Computed values

Crystal; Case; Functional; Remark; Cu 2p3/2 core-level binding energy relative to EF (calibrated against one experimental peak) [eV]; ΔBE(Cu 2p3/2) vs. the substrate peak [eV]; Initial-state Cu 2p3/2 chemical shift referenced to the substrate signal [eV]; Final-state (screening) contribution to the Cu 2p3/2 binding energy shift from the substrate line [eV]
pristine Cu(100); "surface Cu atom (bonded to 8 Cu, and to C of the adsorbate; 0.1 Å above the adsorbate-free surface's top heavy atom; one of 2 alike) beside intact adsorbed aniline, adsorbed at an areal density of 0.99/nm²"; r²SCAN ΔSCF on r²SCAN+rVV10 geometries; its lab check passed, but had no case like this; 932.65; -0.15; -0.36; 0.21